First-principles data

Within DFT-PBEsol, Lu10PN (space group #10) is found to have a mean distance from the Lu site to its first shell of neighbours of 3.312 Å.
Lu4N2S2Se (space group C2/m) was studied in DFT-HSE06, where its mean distance from the Lu site to its first shell of neighbours equals 2.208 Å.
Within DFT-r2SCAN, Lu4N2O3 (space group #12) is found to have a mean distance from the Lu site to its first shell of neighbours of 2.250 Å.